DFT results

## NbMgTeO<sub>6</sub> in #163
DFT-r2SCAN results
mean local plus induced spin moment per Nb atom: 0.34 Bohr magnetons
mean local plus induced spin moment per Te atom: 0.62 Bohr magnetons

## PtCr<sub>3</sub>V<sub>4</sub> in #123
DFT-r2SCAN results
mean local plus induced spin moment per V atom: 1.37 Bohr magnetons

## Bi<sub>2</sub>CoO<sub>7</sub>S in #57
r²SCAN+U+rVV10 results
mean local plus induced spin moment per Co atom: 3 Bohr magnetons

## KWCl6 in C2/c
r²SCAN+U+rVV10 results
mean local plus induced spin moment per W atom: 1 Bohr magnetons

## MnYSr<sub>2</sub>S<sub>5</sub> in #36
DFT-r2SCAN results
mean local plus induced spin moment per Mn atom: 4 Bohr magnetons

## WCs<sub>3</sub>F<sub>6</sub> in #128
r²SCAN+U results
mean local plus induced spin moment per W atom: 3 Bohr magnetons

## beta-TiBr3 in P63/mcm
r²SCAN+U+rVV10 results
mean local plus induced spin moment per Ti atom: 1 Bohr magnetons

## SrZnCo2F8 in P2/m
r²SCAN+U results
mean local plus induced spin moment per Co atom: 3 Bohr magnetons

## BaNbB<sub>2</sub>O<sub>6</sub> in #148
DFT-r2SCAN results
mean local plus induced spin moment per Nb atom: 1 Bohr magnetons

## MnC₁₀O₂N₈H₈ in #2
r²SCAN+rVV10 results
mean local plus induced spin moment per Mn atom: 5 Bohr magnetons

## Gd<sub>2</sub>CaO<sub>4</sub> in #63
DFT-r2SCAN results
mean local plus induced spin moment per Gd atom: 7 Bohr magnetons

## Gd2Ti2O5S2 in I4/mmm
DFT-r2SCAN results
mean local plus induced spin moment per Gd atom: 7 Bohr magnetons

## HfGd<sub>2</sub>O<sub>5</sub> in #15
DFT-r2SCAN results
mean local plus induced spin moment per Gd atom: 7 Bohr magnetons

## MoWCa<sub>2</sub>O<sub>6</sub> in #14
r²SCAN+U results
mean local plus induced spin moment per W atom: 1 Bohr magnetons
mean local plus induced spin moment per Mo atom: 3 Bohr magnetons

## HfFeKS<sub>3</sub> in #11
DFT-r2SCAN results
mean local plus induced spin moment per Fe atom: 3 Bohr magnetons

## RhCoCr<sub>2</sub> in #47
DFT-r2SCAN results
remark: With all its spins parallel, the crystal lies 51 meV per spin above this order in r2SCAN, which is far less than in the model. So its spins don't follow the model, and none of these values can be relied on
mean local plus induced spin moment per Cr atom: 2.85 Bohr magnetons
mean local plus induced spin moment per Co atom: 1.49 Bohr magnetons

## CrGaMn<sub>2</sub>O<sub>6</sub> in #1
r²SCAN+U results
mean local plus induced spin moment per Cr atom: 3 Bohr magnetons

## AuFeO<sub>3</sub> in #12
DFT-r2SCAN results
mean local plus induced spin moment per Fe atom: 4.83 Bohr magnetons

## Ca<sub>2</sub>CuTe<sub>4</sub>O<sub>10</sub>F<sub>2</sub> in #2
r²SCAN+U results
mean local plus induced spin moment per Cu atom: 1 Bohr magnetons

## Cs2NiP2S6 in P21/c
r²SCAN+rVV10 results
mean local plus induced spin moment per Ni atom: 2 Bohr magnetons

## RbK2Cu2Cl7 in I4/mmm
DFT-r2SCAN results
mean local plus induced spin moment per Cu atom: 0.65 Bohr magnetons

## IrRb<sub>2</sub>Br<sub>2</sub>Cl<sub>4</sub> in #139
DFT-r2SCAN results
mean local plus induced spin moment per Ir atom: 0.99 Bohr magnetons

## PdZnCdF<sub>6</sub> in #163
DFT-r2SCAN results
mean local plus induced spin moment per Pd atom: 2 Bohr magnetons

## Pt<sub>4</sub>Pd<sub>7</sub>Rh in #164
DFT-r2SCAN results
mean local plus induced spin moment per Rh atom: 1.1 Bohr magnetons